| formula | space group | theory | V/N [A^3/atom] |
|---|---|---|---|
| Ag1 Cu1 Sn1 Ti1 | F-43m | SCAN | 16.6 |